amorphous WO3 with an OH density of 4.1 nm⁻², as a model of native W oxide, reaction C5H13O3Si* + H2O → C5H14O3Si + OH* at a full inhibitor layer of trimethoxy(propyl)silane (bound by Si(nPr)(OMe)3 + H* → SiC5H13O2* + CH4O; 2.0 per nm²), 1.46 nm² supercell by r2SCAN+rVV10 (remark: one patch of a glass that a learned potential made) → dTS(H–O) of the bond formed in the reaction 1.17 Å, dTS(O–W) of the bond formed in the reaction 2.04 Å, dTS(O–H) of the bond cleaved in the reaction 1.19 Å, lower bound on the saddle-point imaginary frequency 520 cm⁻¹
clean Cu(111), reaction C8H18O3P* + H2 → OctPO3H2 + H* at a full inhibitor layer of octylphosphonic acid (bound by OctPO3H2 → PC8H18O3* + ½ H2; 5.4 per nm²), 1.48 nm² supercell by r2SCAN+rVV10 → dTS(H–O) of the bond formed in the reaction 1.32 Å, transition-state distance of the cleaved H-H bond 0.95 Å, smallest of the 3 scissile oxygen–copper bond distances at the transition state 2.09 Å, longest oxygen–copper distance in the transition state among the 3 such bonds broken in the reaction 2.96 Å, lower bound on the saddle-point imaginary frequency 862 cm⁻¹, zero-point correction to the TS energy referenced to the separated reactants 0.07 eV
clean Ru(0001), reaction C5H9O2* + H2O → tBuCOOH + OH* at a full inhibitor layer of pivalic acid (bound by tBuCOOH → C5H9O2* + ½ H2; 3.8 per nm²), 1.57 nm² supercell by r2SCAN+rVV10 → dTS(H–O) of the bond formed in the reaction 1.09 Å, dTS(O–H) of the bond cleaved in the reaction 1.32 Å, lower bound on the saddle-point imaginary frequency 74 cm⁻¹
Cu2O(100) with 5.6 bridging OH per nm² (a model of copper's native oxide), carrying the product of O-H* + Mo(MeCp)(CO)2(NO) → O-Mo(CO)2(NO)* + MeCpH, reaction Mo(CO)2(NO)* + H2 → MoH(CO)2(NO)* + H* (with that H on an atom that held the fragment), 1.43 nm² supercell by r2SCAN+rVV10 → dTS(H–O) of the bond formed in the reaction 1.17 Å, dTS(Mo–H) of the bond formed in the reaction 1.90 Å, transition-state distance of the cleaved H-H bond 1.12 Å, lower bound on the saddle-point imaginary frequency 1135 cm⁻¹, zero-point correction to the TS energy referenced to the separated reactants 0.09 eV
amorphous MoO3 with 4.1 OH per nm² (a model of molybdenum's native oxide), carrying the product of Mo(MeCp)(CO)2(NO) → Mo(MeCp)(CO)(NO)* + CO, reaction Mo(MeCp)(CO)(NO)* + H2 → MoH(MeCp)(CO)(NO)* + H* (with that H on an atom that held the fragment, with further changes of bonds), 1.46 nm² supercell by r2SCAN+rVV10 (remark: one patch of a glass that a learned potential made; the precursor's own reaction is doubtful) → dTS(H–O) of the bond formed in the reaction 1.46 Å, dTS(Mo–H) of the bond formed in the reaction 1.91 Å, transition-state distance of the cleaved H-H bond 0.87 Å, lower bound on the saddle-point imaginary frequency 466 cm⁻¹, zero-point correction to the TS energy referenced to the separated reactants 0.12 eV
bare cubic TaN(100), distorted, reaction C4H10O3P* + H2O → BuPO3H2 + OH* at a full inhibitor layer of butylphosphonic acid (bound by BuPO3H2 → PC4H10O3* + ½ H2; 5.2 per nm²), 1.54 nm² cell by r2SCAN+rVV10 (remark: the ideal slab's distortion is peculiar to this cell; the reference surface relaxed to a lower form) → dTS(H–O) of the bond formed in the reaction 1.01 Å, dTS(O–H) of the bond cleaved in the reaction 1.62 Å, O-Ta interatomic distance at the TS geometry (shorter of two bonds broken in the reaction) 2.21 Å, oxygen–tantalum distance in the transition state for the longer of the two such bonds broken in the reaction 3.97 Å, lower bound on the saddle-point imaginary frequency 122 cm⁻¹, zero-point correction to the TS energy referenced to the separated reactants 0.07 eV
pristine TiN(100), reaction C2F3O2* + H2 → CF3COOH + H* at a full inhibitor layer of CF3COOH (bound by CF3COOH → C2O2F3* + ½ H2; 5.6 per nm²), 1.78 nm² supercell by r2SCAN+rVV10 → dTS(H–O) of the bond formed in the reaction 0.99 Å, transition-state distance of the cleaved H-H bond 1.71 Å, O-Ti interatomic distance at the TS geometry (shorter of two bonds broken in the reaction) 2.13 Å, oxygen–titanium distance in the transition state for the longer of the two such bonds broken in the reaction 3.68 Å, lower bound on the saddle-point imaginary frequency 256 cm⁻¹, zero-point correction to the TS energy referenced to the separated reactants 0.18 eV
AlN(0001) with θ(NH2) = 0.75 and θ(NH3) = 0.25 on top-layer Al, holding the chemisorbed fragment from N-H* + MoOF4 → N-MoOF3* + HF, reaction MoOF3* + H2 → MoHF3(OH)*, 1.00 nm² supercell by r2SCAN+rVV10 (remark: the polar slab has an unscreened field; the precursor's own reaction is doubtful; the reference surface relaxed to a lower form) → dTS(H–O) of the bond formed in the reaction 1.12 Å, dTS(Mo–H) of the bond formed in the reaction 1.98 Å, transition-state distance of the cleaved H-H bond 1.21 Å, lower bound on the saddle-point imaginary frequency 1193 cm⁻¹
bare Co(0001), reaction C5H7O2* + H2O → Hacac + OH* at a full inhibitor layer of acetylacetone (enol) (bound by Hacac → C5H7O2* + ½ H2; 2.7 per nm²), 1.47 nm² cell by r2SCAN+rVV10 → dTS(H–O) of the bond formed in the reaction 1.19 Å, dTS(O–H) of the bond cleaved in the reaction 1.23 Å, smallest of the 4 scissile carbon–cobalt bond distances at the transition state 2.06 Å, longest carbon–cobalt distance in the transition state among the 4 such bonds broken in the reaction 2.70 Å, smallest of the 5 scissile oxygen–cobalt bond distances at the transition state 2.05 Å, longest oxygen–cobalt distance in the transition state among the 5 such bonds broken in the reaction 2.77 Å
Si(100)-(2×1) with H-Si-Si-H surface dimers (one H per dimer atom), reaction Si-H* + Hf(OiPr)4 → Si-Hf(OiPr)3* + iPrOH (Hf(OiPr)4 = tetraisopropoxohafnium), 2.36 nm² supercell by r2SCAN+rVV10 → dTS(H–O) of the bond formed in the reaction 1.12 Å, dTS(Hf–Si) of the bond formed in the reaction 3.66 Å, dTS(Si–H) of the bond cleaved in the reaction 1.94 Å, lower bound on the saddle-point imaginary frequency 136 cm⁻¹
amorphous SiO2 with a methylated surface, used as a model of SiOCH, having 2.8 Si-CH3 and 1.4 OH per square nanometer, reaction C2H3O2* + N2H4 → AcOH + NHNH2* at a full inhibitor layer of acetic acid (bound by AcOH + OH* → C2H3O2* + H2O; 0.7 per nm²), 1.45 nm² supercell by r2SCAN+rVV10 (remark: one patch of a glass that a learned potential made; the slab may have a lower form) → dTS(H–O) of the bond formed in the reaction 1.19 Å, dTS(N–Si) of the bond formed in the reaction 1.82 Å, dTS(N–H) of the bond cleaved in the reaction 1.30 Å, dTS(O–Si) of the bond cleaved in the reaction 3.33 Å, lower bound on the saddle-point imaginary frequency 542 cm⁻¹, zero-point correction to the TS energy referenced to the separated reactants -0.03 eV
surface-hydroxylated (-111)-oriented monoclinic HfO2 carrying 2.3 terminally bound and 2.3 bridged OH per nm², reaction O-H* + RuO4 → O-RuO3(OH)*, 1.31 nm² supercell by r2SCAN+rVV10 (remark: the reference surface relaxed to a lower form; the surface rearranged as it relaxed) → dTS(H–O) of the bond formed in the reaction 1.24 Å, dTS(Ru–O) of the bond formed in the reaction 2.02 Å, dTS(O–H) of the bond cleaved in the reaction 1.21 Å, lower bound on the saddle-point imaginary frequency 1385 cm⁻¹, zero-point correction to the TS energy referenced to the separated reactants -0.08 eV
hydroxylated rutile-type SnO2(110) with 4.7 μ1-OH and 4.7 μ2-OH per nm², reaction O-H* + RuO4 → O-RuO3(OH)*, 1.29 nm² supercell by r2SCAN+rVV10 (remark: sensitive to the slab's thickness) → dTS(H–O) of the bond formed in the reaction 1.02 Å, dTS(Ru–O) of the bond formed in the reaction 2.19 Å, dTS(O–H) of the bond cleaved in the reaction 1.58 Å, lower bound on the saddle-point imaginary frequency 46 cm⁻¹, zero-point correction to the TS energy referenced to the separated reactants 0.01 eV
amorphous Ta2O5 with 4.7 OH per nm², carrying the product of O-H* + MoOCl4 → O-MoOCl3* + HCl, reaction MoOCl3* + H2 → MoHCl3(OH)*, 1.27 nm² supercell by r2SCAN+rVV10 (remark: one patch of a glass that a learned potential made; the precursor's own reaction is doubtful; the slab has a lower form) → dTS(H–O) of the bond formed in the reaction 1.14 Å, dTS(Mo–H) of the bond formed in the reaction 1.87 Å, transition-state distance of the cleaved H-H bond 1.23 Å, lower bound on the saddle-point imaginary frequency 1342 cm⁻¹
amorphous Al2O3 with 7.2 OH per nm², reaction C4H7O2* + H2 → nPrCOOH + H* at a full inhibitor layer of butanoic acid (bound by nPrCOOH + OH* → C4H7O2* + H2O; 4.5 per nm²), 1.11 nm² cell by r2SCAN+rVV10 (remark: one patch of a glass that a learned potential made; the reference surface relaxed to a lower form; the slab has a lower form) → dTS(H–O) of the bond formed in the reaction 1.19 Å, dTS(H–Al) of the bond formed in the reaction 1.78 Å, transition-state distance of the cleaved H-H bond 1.07 Å, dTS(O–Al) of the bond cleaved in the reaction 2.11 Å, lower bound on the saddle-point imaginary frequency 843 cm⁻¹, zero-point correction to the TS energy referenced to the separated reactants 0.15 eV
amorphous Si3N4 with 4.3 NH2 and 4.3 NH per nm², carrying the product of N-H* + Ru(acac)2(CO)2 → N-Ru(acac)(CO)2* + Hacac, reaction Ru(acac)(CO)2* + H2 → RuH(CO)2* + Hacac, 2.33 nm² supercell by r2SCAN+rVV10 (remark: one patch of a glass that a learned potential made; the precursor's own reaction is doubtful; the slab has a lower form) → dTS(H–O) of the bond formed in the reaction 1.38 Å, dTS(Ru–H) of the bond formed in the reaction 1.72 Å, transition-state distance of the cleaved H-H bond 0.98 Å, Ru-O interatomic distance at the TS geometry (shorter of two bonds broken in the reaction) 2.10 Å, ruthenium–oxygen distance in the transition state for the longer of the two such bonds broken in the reaction 2.63 Å, lower bound on the saddle-point imaginary frequency 759 cm⁻¹
disordered RuO2 layer on Ru(0001), with 3.8 OH per nm² (a model of ruthenium's native oxide), carrying the product of O-H* + MoOCl4 → O-MoOCl3* + HCl, reaction MoOCl3* + H2 → MoHCl3(OH)*, 1.57 nm² cell by r2SCAN+rVV10 (remark: one patch of a glass that a learned potential made) → dTS(H–O) of the bond formed in the reaction 1.27 Å, dTS(Mo–H) of the bond formed in the reaction 1.95 Å, transition-state distance of the cleaved H-H bond 0.97 Å, lower bound on the saddle-point imaginary frequency 1250 cm⁻¹